a-In–Ga–Zn–O with cation ratio In:Ga:Zn = 4:1:1, O atom (bonded to 3 In and 1 Zn; 3.67 Å from the defect) at an O vacancy holding one H (charge -1; as H on metal; the missing O was bonded to 1 In and 2 Ga; nearest metals Zn at 1.7 Å, In at 1.8 Å, In at 2.3 Å, In at 2.4 Å and Ga at 3.5 Å) / r²SCAN (remark: such values missed their lab check; a learned potential made the glass; metals trap two of the electrons, and in HSE06 such forms are almost never as stable as charge +1) / C_Q(¹⁷O) 2.12 MHz / EFG asymmetry parameter η 0.36
a-In–Ga–Zn–O with cation ratio In:Ga:Zn = 2:3:1, Zn atom (bonded to 4 O; 2.24 Å from the defect) at an O vacancy holding one H (charge +1; as H on metal; the missing O was bonded to 1 In, 2 Ga and 1 Zn; nearest metals Ga at 2.0 Å, Ga at 2.2 Å, Zn at 2.2 Å, In at 2.6 Å and Ga at 2.9 Å) / r²SCAN (remark: such values missed their lab check; a learned potential made the glass; includes a lasting rearrangement of the glass) / C_Q (e²qQ/h) of ⁶⁷Zn -28.7 MHz / EFG asymmetry parameter η 0.34
a shorted capacitor of polar (Pca21) Hf0.5Zr0.5O2 (111) between N-ended VN(111) electrodes, 6 cation planes thick, ordered alloy, rock-salt VN strained to fit the film, abrupt single-domain model, polarization counted from cubic fluorite / r2SCAN+rVV10 (remark: not checked against measurements; the electrode is strained by up to 6.9%; an electrode reconstructed) / out-of-plane zero-field polarization of the structure at the film center, relative to cubic fluorite 29.5 μC cm⁻² / electric displacement field at the center of the film 29.0 μC cm⁻² / out-of-plane strain at the film center relative to bulk with the same in-plane lattice parameters 0.0 %
bixbyite In<sub>2</sub>O<sub>3</sub> [Ia-3, #206], W dopant on an In site (W<sub>In</sub>), C2-symmetric In site, charge +3, no free-carrier scattering, 1e20 defects/cm³ / HSE06 (partly with r2SCAN force constants) + T-matrix and Boltzmann transport (remark: the same calculation in r2SCAN missed its lab check on dopants that give free carriers; the defect's scattering is probably a little low) / relative lowering of the 300 K lattice thermal conductivity 21 % / Δ(1/κ) at 300 K 21 m K/kW
CH<sub>3</sub>CHC adsorbed on the Rh(111) surface / r2SCAN+rVV10//rev-vdW-DF2 (remark: the same calculation in rev-vdW-DF2 missed its lab check; the slab's lower magnetic state isn't used) / formation energy referenced to gas-phase CH<sub>4</sub> and H<sub>2</sub> 2.14 eV
amorphous InGaZnO<sub>4</sub> (a-InGaZnO<sub>4</sub>), O atom (bonded to 2 In, 1 Ga and 1 Zn; 3.84 Å from the defect) at interstitial H (charge +1; as a hydroxyl; nearest metals Ga at 2.4 Å, Zn at 2.5 Å, In at 2.7 Å, Ga at 2.8 Å and In at 3.1 Å) / HSE06 on r2SCAN geometries (remark: such values missed their lab check; a learned potential made the glass) / C_Q(¹⁷O) -3.51 MHz
Co at the Σ5 (310)[001] symmetric tilt grain boundary in fcc Cu, substituting for Cu, 2.47 solute atoms per nm² / LDA + Landauer transport (remark: the same calculation in r2SCAN missed its lab check on pure metals' clean boundaries; the functionals differ widely on the added resistance; what a magnetic solute adds depends strongly on the functional; may not be converged) / specific resistance of the spin-up channel 0.333 fΩ m² / RA_↓ 1.14 fΩ m²
bare Ru(0001), Cl atom (bonded to Mo, and to 2 Ru of the surface; one of 2 alike) of intact adsorbed MoO2Cl2, coverage 0.99 per nm² / r2SCAN on r2SCAN+rVV10 geometries (remark: partly dissociated, with a bond stretched by over 18%; at best metastable, as a reacted form is lower) / Bader charge on Cl in the ground state -0.55 e / atoms-in-molecules (AIM) charge on Cl with the core vacancy present and its charge counted -0.05 e / adsorbate Bader electron gain in the core-hole state (overstates charge transfer) 0.63
gaseous SbOBr2⁻, singlet, anion of: dibromooxoantimony / ωB97X-D3(BJ) / zero-point energy E<sub>ZP</sub> 0.105 eV
Al(CH<sub>3</sub>)<sub>3</sub> surface species on an Al<sub>3</sub>Ta(110) slab with aluminum termination / RPBE//rev-vdW-DF2 (remark: the same calculation in rev-vdW-DF2 missed its lab check; some starts fell apart, so it may be short-lived) / adsorbate binding energy (negative = attractive) -0.26 eV / ΔE<sub>f</sub> (vs. Al(s), CH<sub>4</sub>(g), H<sub>2</sub>(g)) 1.84 eV
Y-doped wurtzite Zn<sub>0.67</sub>Mg<sub>0.33</sub>O with Y on 8.33% of cation sites and charge-compensating vacancies on 4.17% of cation sites, stress-free, one quasi-random Zn26Mg16Y4O48 cell / r²SCAN (remark: not checked against measurements) / ε<sub>11</sub>^S (static, ⊥ c) 8.54 / ε<sub>∥</sub>(0) for E ∥ c at fixed strain 10.56
amorphous SiO<sub>2</sub> film surface with an areal OH density of 4.1/nm², bis(tert-butylimido)bis(dimethylamido)molybdenum adsorbed on a full inhibitor layer of butylphosphonic acid (bound by BuPO3H2 + OH* → PC4H10O3* + H2O; 3.4 per nm²), 1.45 nm² cell / transition-state theory on HSE06-D3(BJ)//r2SCAN+rVV10 (remark: not checked against measurements; one patch of a glass that a learned potential made; the slab has a lower form; with estimated vibrations) / Arrhenius activation energy for molecular desorption (250 °C) 0.88 eV / log10 of the rate constant for non-dissociative desorption in s⁻¹ at 150 °C 9.2 / log10 of the rate constant for non-dissociative desorption in s⁻¹ at 250 °C 11.3 / log10 of the rate constant for non-dissociative desorption in s⁻¹ at 350 °C 12.6